First-principles data

- Au3GaSn (P21/m), (010) surface, 6.3 Å film: DFT-HSE06 work function φ 4.5 eV
- In6P4AsSb (P3m1, No. 156), neutral vacant indium site (VIn) (site 1 of 6), 36 atoms per supercell: DFT-PBEsol (remark: doubtful: the moment doesn't fit the electron count, so bands are partly filled on this k-mesh) total magnetization of the cell 1.532 Bohr magnetons, highest spin magnetic moment among all atomic sites 0.253 Bohr magnetons